Calculated properties

Ti2VIr2CuGa2 (P-4m2) by DFT (r2SCAN) -> density of states within about 0.2 eV of the Fermi level 0.215 states/eV per atom, spin polarisation near the Fermi level 31.47 %, largest spin moment on one atom 2.126 μB
Ca2Rh3As (R-3m) by r2SCAN+rVV10 -> density of states within about 0.2 eV of the Fermi level 0.479 states/eV per atom